[DFT (PBE)] Ni4GeSi3 (Pm): average Ni-site bond length (10 nearest neighbors) = 2.519 Å